{"formula": "Sn2AsTe", "sg": "R-3m, #166", "xc": "MACE-MPA-0 (machine-learned potential)", "elastic constant C44 [GPa]": 33.96, "Poisson's ratio (Hill average)": 0.288, "longitudinal speed of sound in a polycrystal [km/s]": 3.508, "transverse speed of sound in a polycrystal [km/s]": 1.914, "elastic Debye temperature [K]": 209.4}
{"formula": "Mg2LaAu4Zn", "sg": "R-3m", "xc": "PET-OMAD-S (machine-learned potential)", "elastic constant C44 [GPa]": 15.89, "Poisson's ratio (Hill average)": 0.390, "longitudinal speed of sound in a polycrystal [km/s]": 3.111, "transverse speed of sound in a polycrystal [km/s]": 1.321, "elastic Debye temperature [K]": 164.7}